First-principles data

Cu$_{2}$SiS$_{3}$ (space group Cmc2$_{1}$, orthorhombic) by r2SCAN → refractive indices for light polarised (along a) 2.775, refractive indices for light polarised (along b) 2.735, refractive indices for light polarised (along c) 2.889
Co$_{4}$BaSb$_{2}$O$_{12}$ (space group I4/m, tetragonal), T = 600 K by r2SCAN+U → median free path (heat carriers) 22 nm, median speed (heat carriers) 3.2 km/s, median lifetime (heat carriers) 6.3 ps
VCa$_{2}$N$_{3}$ (space group C2/c, monoclinic), T = 300 K by r2SCAN → lattice thermal conductivity (a) 3.5 W/(m K), lattice thermal conductivity (b) 3.2 W/(m K), lattice thermal conductivity (c) 3.3 W/(m K)
HfOS (space group P213) by r2SCAN → highest phonon frequency 633 cm-1, highest longitudinal phonon frequency at gamma 633 cm-1, mean phonon frequency 294 cm-1, Debye temperature of the mean phonon frequency 565 K, widest phonon gap 146 cm-1, zero point energy 54.8 meV/atom
Au$_{2}$BaP$_{4}$ (space group Fddd, orthorhombic) by r2SCAN → static dielectric constant 19.7
ceria (CeO$_{2}$) (space group Fm-3m, cubic), O(1s) photoemission peak by HSE06 → binding energy from the valence band top 525.69 eV
monoclinic ZnAs$_{2}$ by r2SCAN → Frohlich coupling (hole) 0.16, Frohlich coupling (electron) 0.097
AuRbTe (space group Pmma, orthorhombic), T = 300 K by r2SCAN+rVV10 → median free path (heat carriers) 5.3 nm, median speed (heat carriers) 1.1 km/s, median lifetime (heat carriers) 5.6 ps
Ba7Pt(BO3)6 (space group R-3) by r2SCAN → vibrational free energy (50 K) 83 meV/atom, vibrational free energy (100 K) 81 meV/atom, vibrational free energy (200 K) 69 meV/atom, vibrational free energy (298 K) 51 meV/atom, vibrational free energy (600 K) -40 meV/atom, vibrational free energy (1000 K) -211 meV/atom
SnBa$_{2}$OF$_{6}$ (space group Cc, monoclinic) by r2SCAN (remark: signs depend on the cell's orientation) → piezoelectric strain coefficient (d11) 0.4 pC/N, piezoelectric strain coefficient (d12) 2.5 pC/N, piezoelectric strain coefficient (d13) -2.3 pC/N, piezoelectric strain coefficient (d15) -4.9 pC/N, piezoelectric strain coefficient (d24) -5.4 pC/N, piezoelectric strain coefficient (d26) 3.8 pC/N
Ru$_{2}$CaBa$_{3}$O$_{9}$ (space group P-3m1, trigonal), T = 300 K by r2SCAN → lattice thermal conductivity 4.1 W/(m K), isotopically pure lattice thermal conductivity 4.2 W/(m K), lattice thermal conductivity in 100 nm grains 3.0 W/(m K), lattice thermal diffusivity 1.7 mm²/s, isochoric heat capacity 2.41 MJ/(m³ K), heat capacity weighted anharmonic linewidth percent of frequency 1.9
Al$_{2}$SrSi$_{2}$O$_{8}$ (space group P-3c1, trigonal), T = 300 K by r2SCAN → median free path (heat carriers) 16 nm, median speed (heat carriers) 3.1 km/s, median lifetime (heat carriers) 6.3 ps
BiHSe$_{2}$O$_{6}$ (space group Cmc2$_{1}$, orthorhombic) by r2SCAN (remark: signs depend on the cell's orientation) → second-harmonic coefficient (d33) 2.07 pm/V, second-harmonic coefficient (d32) 0.79 pm/V, second-harmonic coefficient (d31) 0.55 pm/V
IrPTe (space group P2$_{1}$3, cubic), conduction-band electrons by HSE06 + spin-orbit coupling → highest power factor over relaxation time (with a coefficient of at least 100 microvolt per K, 900 K) 18 ×10¹⁰ W/(m K² s)
K$_{2}$S$_{2}$O$_{7}$ (space group C2/c, monoclinic) by r2SCAN → highest phonon frequency 1344 cm-1, highest longitudinal phonon frequency at gamma 1344 cm-1, mean phonon frequency 463 cm-1, Debye temperature of the mean phonon frequency 887 K, widest phonon gap 244 cm-1, zero point energy 86.0 meV/atom
CaB$_{2}$C$_{2}$ (space group I4/mcm, tetragonal), conduction-band electrons by HSE06 + spin-orbit coupling → Seebeck coefficient at 300 K (doping 1e+18 per cm³) -496 μV/K, Seebeck coefficient at 300 K (doping 1e+19 per cm³) -300 μV/K, Seebeck coefficient at 300 K (doping 1e+20 per cm³) -127 μV/K, Seebeck coefficient at 300 K (doping 1e+21 per cm³) -36 μV/K
ordered Mg$_{0.5}$Hg$_{0.5}$Se (space group Cm, monoclinic) by HSE06 + spin-orbit coupling → undoped conductivity over relaxation time (900 K) 0.00071 ×10¹⁸ per Ω m s
V$_{3}$SrO$_{7}$ (space group Pnma, orthorhombic), T = 600 K by r2SCAN+U → median speed (heat carriers along the worst direction) 1.8 km/s, median lifetime (heat carriers along the worst direction) 2.3 ps
Cu2Al2TeSe3 (space group C2) by r2SCAN (remark: signs depend on the cell's orientation) → piezoelectric strain coefficient (d14) 0.3 pC/N, piezoelectric strain coefficient (d16) 0.3 pC/N, piezoelectric strain coefficient (d21) 0.6 pC/N, piezoelectric strain coefficient (d22) -0.3 pC/N, piezoelectric strain coefficient (d23) -0.2 pC/N, piezoelectric strain coefficient (d25) 0.0 pC/N
WMnCa$_{2}$O$_{6}$ (space group R3, rhombohedral) by r2SCAN+U → rms displacement at 298 K (Ca, c) 0.100 Å, rms displacement at 298 K (Ca, perpendicular to c) 0.084 Å, rms displacement at 298 K (Mn, c) 0.080 Å, rms displacement at 298 K (Mn, perpendicular to c) 0.074 Å, rms displacement at 298 K (W, c) 0.067 Å, rms displacement at 298 K (W, perpendicular to c) 0.060 Å
orthorhombic GaLaO$_{3}$, O(1s) photoemission peak, reference: IrO2, in space group 136 by r2SCAN → binding energy from the valence band top 527.79 eV, binding energy shift -2.21 eV, initial state part of the shift -3.69 eV, screening part of the shift 1.47 eV
HfS$_{2}$ (space group Fd-3m, cubic) by r2SCAN → cohesive energy with spin-orbit coupling 5.75 eV/atom
YBO$_{2}$Te (space group Cmc2$_{1}$, orthorhombic) by r2SCAN → largest longitudinal e 0.07 C/m², largest longitudinal d 0.3 pC/N, largest shear d 1.2 pC/N, size of hydrostatic d 0.8 pC/N, largest longitudinal g 3.5 mV m/N, largest thickness coupling k2 0.0 %
HfZnMgO$_{4}$ (space group Imma, orthorhombic), T = 600 K by r2SCAN → frequency below which heat is carried in 100 nm grains (50%) 74 cm-1, frequency below which heat is carried in 100 nm grains (90%) 235 cm-1
WCa$_{2}$N$_{3}$ (space group P-1, triclinic), T = 600 K by r2SCAN → lattice thermal conductivity (a) 1.5 W/(m K), lattice thermal conductivity (b) 1.9 W/(m K), lattice thermal conductivity (c) 1.7 W/(m K)
OsHo$_{2}$Ge$_{2}$ (space group C2/m, monoclinic) by r2SCAN → plasma energy 1.9 eV, root mean square Fermi speed 0.22 ×10⁶ m/s, coupling weighted logarithmic mean phonon energy 12 meV, coupling weighted root mean square phonon energy 15 meV, lambda times mean square phonon energy 110 meV², phonon energy below which half of lambda lies 11 meV
ordered Mg$_{0.9375}$Zn$_{0.0625}$O (space group P4/mmm, tetragonal), T = 300 K by r2SCAN → median free path (heat carriers) 88 nm, median speed (heat carriers) 5.5 km/s, median lifetime (heat carriers) 12 ps
ordered Ba$_{0.5}$Ca$_{0.5}$Ga$_{2}$O$_{4}$ (space group Imm2, orthorhombic), conduction-band electrons by HSE06 + spin-orbit coupling → Seebeck coefficient at 600 K (doping 1e+18 per cm³) -456 μV/K, Seebeck coefficient at 600 K (doping 1e+19 per cm³) -262 μV/K, Seebeck coefficient at 600 K (doping 1e+20 per cm³) -99 μV/K
Cr3BO6 (space group Pnma), at 600 K by r2SCAN+U → lattice thermal conductivity within one 100 nm grain (a) 8.9 W/(m K), lattice thermal conductivity within one 100 nm grain (b) 8.9 W/(m K), lattice thermal conductivity within one 100 nm grain (c) 9.6 W/(m K)
CrPS$_{4}$ (space group P-1, triclinic), T = 600 K by r2SCAN+rVV10 → frequency below which heat is carried in 100 nm grains (50%) 63 cm-1, frequency below which heat is carried in 100 nm grains (90%) 204 cm-1
InYBa$_{2}$O$_{5}$ (space group Cmc2$_{1}$, orthorhombic), T = 600 K by r2SCAN → lattice thermal conductivity 1.4 W/(m K), isotopically pure lattice thermal conductivity 1.4 W/(m K), lattice thermal conductivity in 100 nm grains 1.3 W/(m K), lattice thermal diffusivity 0.60 mm²/s, isochoric heat capacity 2.39 MJ/(m³ K), heat capacity weighted anharmonic linewidth percent of frequency 7.7
W$_{3}$CsBr$_{3}$Cl$_{4}$ (space group P-31c, trigonal) by r2SCAN+U+rVV10 → mean phonon frequency (Cs) 45 cm-1, mean phonon frequency (W) 183 cm-1, mean phonon frequency (Br) 103 cm-1, mean phonon frequency (Cl) 213 cm-1